Calculated properties

Q: What does r2SCAN+rVV10 give for orthorhombic LaPSe in Pnma?
A: The effective mass of electrons is 0.42 m_e.

Task: estimate the r2SCAN+rVV10 result for NpBr4Cl2 in P-1.
Answer: effective mass of electrons 12.00 m_e

Q: What does r2SCAN+rVV10 give for monoclinic C14H14O3 in P2_1?
A: The effective mass of electrons is 8.90 m_e.

Task: estimate the DFT (r2SCAN) result for monoclinic KZnBr3·2H2O in P2_1/c.
Answer: effective mass of electrons 0.41 m_e

Task: estimate the DFT (r2SCAN) result for monoclinic Pr4B4O11F2 in C2/c.
Answer: effective mass of electrons 3.10 m_e

Task: estimate the r2SCAN+U result for tetragonal FeHfTaO6 in P4_2nm.
Answer: effective mass of electrons 13.00 m_e

Task: estimate the r2SCAN+U result for monoclinic SrCr2(SeO3)4 in P2/m.
Answer: effective mass of electrons 8.60 m_e

Task: estimate the r2SCAN+U+rVV10 result for trigonal CsGeVCl6 in P312.
Answer: effective mass of electrons 6.70 m_e

Task: estimate the r2SCAN+rVV10 result for triclinic C10H14N2O2S in P-1.
Answer: effective mass of electrons 3.20 m_e

Q: What does r2SCAN+rVV10 give for orthorhombic KLiPaSe3 in Cmcm?
A: The effective mass of electrons is 6.70 m_e.

Q: What does DFT (r2SCAN) give for Ag2Si2O5 in Pbcn?
A: The effective mass of electrons is 0.64 m_e.

Task: estimate the DFT (r2SCAN) result for Cu3GeO2(PO4)2 in P21/m.
Answer: effective mass of electrons 15.00 m_e

Task: estimate the r2SCAN+U+rVV10 result for Rb3Mg2MnCl9 in P-3m1.
Answer: effective mass of electrons 1.00 m_e

Q: What does r2SCAN+rVV10 give for rhombohedral K3Ho3NpS8 in R-3m?
A: The effective mass of electrons is 4.30 m_e.

Task: estimate the DFT (r2SCAN) result for monoclinic Ca4NdO(BO3)3 in Cm.
Answer: effective mass of electrons 1.00 m_e

Task: estimate the r2SCAN+rVV10 result for rhombohedral K4SrBr6 in R-3c.
Answer: effective mass of electrons 0.38 m_e

Q: What does r2SCAN+rVV10 give for rhombohedral K4Ce3TiS8 in R-3m?
A: The effective mass of electrons is 2.40 m_e.

Task: estimate the DFT (r2SCAN) result for orthorhombic Ca3CoN3 in Cmcm.
Answer: effective mass of electrons 2.20 m_e

Task: estimate the DFT (r2SCAN) result for monoclinic Ag2TiF7 in C2/c.
Answer: effective mass of electrons 31.00 m_e

Task: estimate the DFT (r2SCAN) result for monoclinic NaTl3Cu4Te2O12 in C2/m.
Answer: effective mass of electrons 2.80 m_e

Q: What does DFT (r2SCAN) give for monoclinic Rb2ZrCl2F4 in C2/m?
A: The effective mass of electrons is 12.00 m_e.

Task: estimate the r2SCAN+rVV10 result for tetragonal CuInSe2 in I-42m.
Answer: effective mass of electrons 0.27 m_e
Measurements on CuInSe2 (I-42d) find an electron mass of 0.09 m_e (n-type).

Q: What does r2SCAN+rVV10 give for orthorhombic BaCaZnBi2 in Cmc2_1?
A: The effective mass of electrons is 0.27 m_e.

Task: estimate the DFT (r2SCAN) result for triclinic ErCuW2O8 in P-1.
Answer: effective mass of electrons 1.80 m_e